DFT results

Calculations on an O atom (bonded to 3 Ga; 3.35 Å from the defect) at interstitial H (charge +1; as a hydroxyl; nearest metals Zn at 2.5 Å, In at 2.6 Å, Ga at 2.9 Å, Zn at 2.9 Å and Zn at 3.1 Å) in InGaZnO4 (amorphous, quench rate = 3 K/ps) with LAK on r2SCAN geometries (remark: such values missed their lab check; a learned potential made the glass; includes a lasting rearrangement of the glass) yield a ¹⁷O quadrupole coupling C_Q (eQV_zz/h) of 5.86 MHz.

Calculations on an O atom (bonded to 2 In, 1 Ga and 1 Zn; to 1 In, 1 Ga and 2 Zn without the defect; 2.26 Å from the defect) at an O vacancy holding two H (charge 0; as two H on metals; the missing O was bonded to 1 In, 1 Ga and 2 Zn; nearest metals Zn at 1.9 Å, Ga at 1.9 Å, Zn at 2.2 Å, In at 2.8 Å and Ga at 3.4 Å) in amorphous In-Ga-Zn oxide (In:Ga:Zn = 3:1:2) with r²SCAN (remark: such values missed their lab check; a learned potential made the glass) yield a ¹⁷O quadrupole coupling C_Q (eQV_zz/h) of 4.00 MHz and an electric-field-gradient (EFG) asymmetry η of 0.50.

Calculations on an O atom (bonded to 3 In; to 4 In without the defect; 2.79 Å from the defect) at interstitial H (charge +1; as a hydroxyl; nearest metals Zn at 2.6 Å, In at 2.7 Å, In at 2.7 Å, In at 2.9 Å and Zn at 2.9 Å) in amorphous In-Ga-Zn oxide (In:Ga:Zn = 5:1:6) with HSE06 on r2SCAN geometries (remark: such values missed their lab check; a learned potential made the glass) yield a ¹⁷O quadrupole coupling C_Q (eQV_zz/h) of 5.04 MHz.

Calculations on an O atom (bonded to 1 In and 3 Zn; 3.47 Å from the defect) at interstitial H (charge -1; as a hydroxyl; nearest metals In at 2.4 Å, Zn at 2.5 Å, Zn at 2.6 Å, Zn at 2.8 Å and Zn at 2.9 Å) in amorphous In-Zn oxide (In:Zn = 1:3) with LAK on r2SCAN geometries (remark: such values missed their lab check; a learned potential made the glass; it may ionize in a larger cell; metals trap two of the electrons, and in HSE06 such forms are almost never as stable as charge +1; includes a lasting rearrangement of the glass; the sign means little, as η is near 1) yield a ¹⁷O quadrupole coupling C_Q (eQV_zz/h) of 3.05 MHz.

Calculations on an O atom (bonded to 2 In, 1 Ga and 1 Zn; 2.43 Å from the defect) at an O vacancy (charge +2; the missing O was bonded to 3 In and 1 Ga; nearest metals Ga at 2.1 Å, In at 2.3 Å, In at 2.4 Å, In at 2.8 Å and Zn at 2.9 Å) in amorphous 3:2:1 indium-gallium-zinc oxide with HSE06 on r2SCAN geometries (remark: such values missed their lab check; a learned potential made the glass; includes a lasting rearrangement of the glass; the sign means little, as η is near 1) yield a ¹⁷O quadrupole coupling C_Q (eQV_zz/h) of 3.14 MHz.

Calculations on an O atom (bonded to 3 In and 1 Zn; 3.01 Å from the defect) at interstitial H (charge -1; as H on metal; nearest metals In at 1.8 Å, In at 2.1 Å, In at 2.7 Å, Zn at 3.1 Å and Zn at 3.4 Å) in amorphous In-Zn oxide (In:Zn = 2:1) with r²SCAN (remark: such values missed their lab check; a learned potential made the glass; usually not the lowest form at this charge) yield a ¹⁷O quadrupole coupling C_Q (eQV_zz/h) of -2.47 MHz and an electric-field-gradient (EFG) asymmetry η of 0.86.

With r2SCAN with semicore states, we obtain for an O atom (bonded to 2 In and 2 Zn at 1.89 to 2.30 Å) in amorphous 5:1:3 indium-gallium-zinc oxide (quenched sample no. 1, free of defects) (remark: such values missed their lab check; a learned potential made the glass) a ¹⁷O quadrupole coupling C_Q (eQV_zz/h) of -2.30 MHz.

Calculations on an O atom (bonded to 1 In and 2 Ga at 1.90 to 2.06 Å) in amorphous In-Ga-O with In:Ga = 2:1 (quenched sample no. 2, free of defects) with HSE06 on r2SCAN geometries (remark: such values missed their lab check; a learned potential made the glass) yield a ¹⁷O quadrupole coupling C_Q (eQV_zz/h) of 4.88 MHz.